r2SCAN meta-GGA predicts that a nearest-neighbor Ge_Si–H_i pair in β-trisilicon tetranitride (charge -1, Cs symmetry, local vibrational mode: the 2nd highest of 2, a bend or wag of H across its bond to N) (remark: may lie within the host's longitudinal optical band) has a share of the mode's kinetic energy (on the defect's H) of 0.47, a share of the mode's kinetic energy (on an N 1.01 Å from the defect's H) of 0.41 and an angle of the motion from the c axis (for the defect's H) of 90 degrees.
r2SCAN meta-GGA predicts that a nearest-neighbor H_i–O_i pair in indium gallium zinc oxide (InGaZnO4) [No. 10] (Ga and Zn ordered in rows, charge +1, C1 symmetry, local vibrational mode: the 4th highest of 4, a bend or wag of H across its bond to O) has a share of the mode's kinetic energy (on the defect's H) of 0.83, a share of the mode's kinetic energy (on an O 0.99 Å from the defect's H) of 0.06, a share of the mode's kinetic energy (on an O 1.45 Å from the defect's O) of 0.05 and a share of the mode's kinetic energy (on the defect's O) of 0.04.
r2SCAN meta-GGA predicts that a nearest-neighbor F_i–H_i pair in monoclinic zirconium oxide [No. 14] (charge +1, C1 symmetry, local vibrational mode: the highest of 2, mainly a stretch of O-H) has a share of the mode's kinetic energy (on the defect's H) of 0.94 and a share of the mode's kinetic energy (on an O 0.97 Å from the defect's H) of 0.06.
r2SCAN meta-GGA gives a nearest-neighbor Zr_Si–H_i pair in quartz (silicon dioxide) [No. 154] (charge -1, C1 symmetry, local vibrational mode: the 3rd highest of 4, in a phonon gap) a share of the mode's kinetic energy (on the defect's H) of 0.59, a share of the mode's kinetic energy (on a nearby O) of 0.09, a share of the mode's kinetic energy (on an O 2.15 Å from the defect's H) of 0.06, a share of the mode's kinetic energy (on a Si 1.75 Å from the defect's H) of 0.03 and an angle of the motion from the c axis (for the defect's H) of 34 degrees.
r2SCAN meta-GGA predicts that a nearest-neighbor Vac_Si–H_i pair in diamond cubic elemental silicon [No. 227] (charge +1, C3v symmetry, local vibrational mode: the 2nd highest of 2, a bend or wag of H across its bond to Si, 2-fold degenerate) has a share of the mode's kinetic energy (on the defect's H) of 0.80 and a share of the mode's kinetic energy (on a Si 1.48 Å from the defect's H) of 0.09.
r2SCAN meta-GGA gives a nearest-neighbor B_C–H_i pair in 4H-carborundum [No. 186] (4H polytype, charge 0, Cs symmetry, local vibrational mode: the highest of 2, mainly a stretch of B-H) a share of the mode's kinetic energy (on the defect's H) of 0.92, a share of the mode's kinetic energy (on the defect's B) of 0.08 and an angle of the motion from the c axis (for the defect's H) of 54 degrees.
r2SCAN meta-GGA predicts that a nearest-neighbor Vac_O–H_i pair in ordered Hf0.5Zr0.5O2 [No. 7] (polar orthorhombic phase, Hf and Zr in alternate (001) planes, charge +1, at a 3-fold site of O, C1 symmetry, local vibrational mode: the 2nd highest of 3) (remark: the H fills the vacancy; the structure may be metastable in r2SCAN) has a share of the mode's kinetic energy (on the defect's H) of 0.93.
r2SCAN meta-GGA gives a nearest-neighbor F_i–H_i pair in zinc-blende Si0.5Ge0.5 (an ordered alloy, charge 0, C3v symmetry, local vibrational mode: the 4th highest of 5, 2-fold degenerate, in a phonon gap) a share of the mode's kinetic energy (on the defect's F) of 0.77.
r2SCAN meta-GGA gives C on Ge's site in diamond-cubic Ge [Fd-3m] (at the measured lattice, charge 0, Td symmetry, local vibrational mode: the only one, 3-fold degenerate) a share of the mode's kinetic energy (on the defect's C) of 0.94.
r2SCAN meta-GGA predicts that a nearest-neighbor Na_Zn–H_i pair in zincite (zinc(II) oxide) (charge 0, Cs symmetry, local vibrational mode: the 2nd highest of 4, a bend or wag of H across its bond to O) has a share of the mode's kinetic energy (on the defect's H) of 0.96 and an angle of the motion from the c axis (for the defect's H) of 17 degrees.
r2SCAN meta-GGA predicts that a nearest-neighbor Hf_Al–N_O pair in corundum (aluminium oxide) (charge 0, C1 symmetry, local vibrational mode: the only one) (remark: the structure may be metastable in r2SCAN; may lie within the host's longitudinal optical band) has a share of the mode's kinetic energy (on the defect's N) of 0.65, a share of the mode's kinetic energy (on an Al 1.84 Å from the defect's N) of 0.05 and an angle of the motion from the c axis (for the defect's N) of 44 degrees.
r2SCAN meta-GGA predicts that P_Ga in wurtzite gallium(III) nitride [No. 186] (charge +2, C3v symmetry, local vibrational mode: the 4th highest of 5, 2-fold degenerate, in a phonon gap) has a share of the mode's kinetic energy (on the defect's P) of 0.29, a share of the mode's kinetic energy (on an N 1.69 Å from the defect's P, the higher in share of 2 such) of 0.10, a share of the mode's kinetic energy (on an N 1.70 Å from the defect's P, the higher in share of 2 such) of 0.09, a share of the mode's kinetic energy (on an N 1.69 Å from the defect's P, the lower in share of 2 such) of 0.09 and a share of the mode's kinetic energy (on an N 1.70 Å from the defect's P, the lower in share of 2 such) of 0.07.
r2SCAN meta-GGA predicts that a nearest-neighbor Ba_Hf–N_O pair in m-hafnium dioxide (charge -1, at a 3-fold site of O, C1 symmetry, local vibrational mode: the only one, mainly a stretch of O-N) has a share of the mode's kinetic energy (on the defect's N) of 0.63 and a share of the mode's kinetic energy (on an O 1.50 Å from the defect's N) of 0.31.
r2SCAN meta-GGA gives Y on Sn's site next to interstitial H in alpha-SnO [P4/nmm] (charge 0, C4v symmetry, local vibrational mode: the highest of 2, mainly a stretch of Y-H) a share of the mode's kinetic energy (on the defect's H) of 0.99 and an angle of the motion from the c axis (for the defect's H) of 0 degrees.
r2SCAN meta-GGA gives a nearest-neighbor N_O–O_N pair in sinoite (disilicon dinitride oxide) (charge 0, C1 symmetry, local vibrational mode: the 2nd highest of 2, in a phonon gap) (remark: may lie within the host's longitudinal optical band) a share of the mode's kinetic energy (on a Si 1.63 Å from the defect's N) of 0.20, a share of the mode's kinetic energy (on a Si 1.59 Å from the defect's N) of 0.19, a share of the mode's kinetic energy (on the defect's O) of 0.14, a share of the mode's kinetic energy (on the defect's N) of 0.09 and a share of the mode's kinetic energy (on a Si 1.73 Å from the defect's O) of 0.03.
r2SCAN meta-GGA predicts that H_i in rutile germanium oxide (charge +1, Cs symmetry, local vibrational mode: the 3rd highest of 4, a bend or wag of H across its bond to O) has a share of the mode's kinetic energy (on the defect's H) of 0.86, a share of the mode's kinetic energy (on an O 0.99 Å from the defect's H) of 0.09 and an angle of the motion from the c axis (for the defect's H) of 0 degrees.
r2SCAN meta-GGA gives a nearest-neighbor C_O–Vac_O pair in β-gallia (charge +2, at a 3-fold site of O and a 4-fold site of O, C1 symmetry, local vibrational mode: the only one) (remark: the structure may be metastable in r2SCAN; may lie within the host's longitudinal optical band) a share of the mode's kinetic energy (on the defect's C) of 0.86, a share of the mode's kinetic energy (on a Ga 1.95 Å from the defect's C) of 0.03 and a share of the mode's kinetic energy (on an O 1.57 Å from the defect's C) of 0.03.
r2SCAN meta-GGA gives a nearest-neighbor P_Si–Vac_Zr pair in zircon-type ZrSiO4 (charge -3, C2v symmetry, local vibrational mode: the highest of 2) a share of the mode's kinetic energy (on the defect's P) of 0.37, a share of the mode's kinetic energy (on an O 1.50 Å from the defect's P, the higher in share of 2 such) of 0.26, a share of the mode's kinetic energy (on an O 1.50 Å from the defect's P, the lower in share of 2 such) of 0.26 and an angle of the motion from the c axis (for the defect's P) of 90 degrees.
r2SCAN meta-GGA gives a nearest-neighbor Si_Y–Vac_Y pair in cubic yttrium(III) oxide (charge -2, C1 symmetry, local vibrational mode: the 2nd highest of 4, mainly a stretch of O-Si) a share of the mode's kinetic energy (on an O 1.69 Å from the defect's Si, the highest in share of 3 such) of 0.46, a share of the mode's kinetic energy (on the defect's Si) of 0.36, a share of the mode's kinetic energy (on an O 1.69 Å from the defect's Si, the 2nd highest in share of 3 such) of 0.06, a share of the mode's kinetic energy (on an O 1.69 Å from the defect's Si, the 3rd highest in share of 3 such) of 0.05 and an angle of the motion from a ⟨110⟩ direction (for the defect's Si) of 6 degrees.
r2SCAN meta-GGA predicts that P_i in zinc-blende gallium(III) phosphide [No. 216] (charge +1, Cs symmetry, local vibrational mode: the 5th highest of 6 found about its light atoms, mostly of atoms other than the defect's P, in a phonon gap) (remark: further local modes may be missing) has a share of the mode's kinetic energy (on a P 2.19 Å from the defect's P, the higher in share of 2 such) of 0.33, a share of the mode's kinetic energy (on a P 2.19 Å from the defect's P, the lower in share of 2 such) of 0.31, a share of the mode's kinetic energy (on a nearby Ga, the higher in share of 2 such) of 0.04 and a share of the mode's kinetic energy (on a nearby Ga, the lower in share of 2 such) of 0.04.
r2SCAN meta-GGA predicts that a nearest-neighbor Vac_In–H_i pair in bixbyite indium sesquioxide (charge -2, C1 symmetry, local vibrational mode: the highest of 3, mainly a stretch of O-H) has a share of the mode's kinetic energy (on the defect's H) of 0.94, a share of the mode's kinetic energy (on an O 0.99 Å from the defect's H) of 0.06 and an angle of the motion from a ⟨111⟩ direction (for the defect's H) of 12 degrees.
r2SCAN meta-GGA predicts that a nearest-neighbor H_i–H_i pair in molybdenite (molybdenum(IV) sulfide) [No. 194] (2H polytype, at the measured lattice, charge 0, Ci symmetry, local vibrational mode: the 2nd highest of 4, mainly a rattling of the whole H2 molecule) has a share of the mode's kinetic energy (on one of the defect's two H) of 0.48, a share of the mode's kinetic energy (on the other of the defect's two H) of 0.47 and an angle of the motion from the c axis (for one of the defect's two H) of 8 degrees.
r2SCAN meta-GGA gives a nearest-neighbor N_O–H_i pair in hafnium orthosilicate (HfSiO4) [No. 141] (charge 0, C1 symmetry, local vibrational mode: the 3rd highest of 3, a bend or wag of H across its bond to N, in a phonon gap) a share of the mode's kinetic energy (on the defect's H) of 0.79, a share of the mode's kinetic energy (on the defect's N) of 0.11 and an angle of the motion from the c axis (for the defect's H) of 26 degrees.